Simulation summary

the second transition state in the aqueous cleavage of the Hf-O bond of Hf(OSiH3)2(OH)-OSiH3 (a cluster model of a silicate of Hf) by HF with H3O⁺ (3 further explicit waters, etchant at 1 mol/L, its parts already together, a path on which the metal first binds the new group; at this point: H transfer) was studied in ωB97M-V/SMD//B3LYP-D4, where its bond order (Wiberg) of the Hf–O linkage to the departing fragment equals 0.45, its central Hf atomic charge (IAO) equals 1.77 e and its leaving-oxygen IAO charge equals -0.91 e.
Within ωB97M-V/SMD//B3LYP-D4, the first transition state in the aqueous cleavage of the Hf-O bond of Hf(OH)3-OY(OH)2(H2O) (a cluster model of doped or mixed HfO2) by H3PO4 (3 further explicit waters, etchant at 1 mol/L, a path on which the metal first binds the new group; at this point: Hf-O forms) is found to have a bond order (Wiberg) of the Hf–O linkage to the departing fragment of 0.57, a central Hf atomic charge (IAO) of 1.82 e, a leaving-oxygen IAO charge of -0.80 e and a Hf-O WBO (bond being formed) of 0.06.
the second transition state in the aqueous cleavage of the Hf-O bond of Hf(OH)3-OTi(OH)3 (a cluster model of doped or mixed HfO2) by HCl (3 further explicit waters, etchant at 1 mol/L, its parts already together, a path on which the metal first binds the new group; at this point: 2 H transfers) was studied in ωB97M-V/SMD//B3LYP-D4, where its bond order (Wiberg) of the Hf–O linkage to the departing fragment equals 0.33, its central Hf atomic charge (IAO) equals 1.63 e and its leaving-oxygen IAO charge equals -0.78 e.
Within ωB97M-V/SMD//B3LYP-D4, the third transition state in the aqueous cleavage of the Hf-O bond of Hf(OH)3-OY(OH)2(H2O) (a cluster model of doped or mixed HfO2) by H2O2 (keeping its O-O bond) (3 further explicit waters, etchant at 1 mol/L, a path on which the metal first binds the new group; at this point: Hf-O breaks) is found to have a bond order (Wiberg) of the Hf–O linkage to the departing fragment of 0.06, a central Hf atomic charge (IAO) of 1.70 e and a leaving-oxygen IAO charge of -0.85 e.
Within ωB97M-V/SMD//B3LYP-D4, the third transition state in the aqueous cleavage of the Hf-O bond of Hf(OSiH3)2(OH)-OSiH3 (a cluster model of a silicate of Hf) by HCl (3 further explicit waters, etchant at 1 mol/L, its parts already together, a path on which the metal first binds the new group; at this point: Hf-O breaks) is found to have a bond order (Wiberg) of the Hf–O linkage to the departing fragment of 0.12, a central Hf atomic charge (IAO) of 1.62 e and a leaving-oxygen IAO charge of -0.87 e.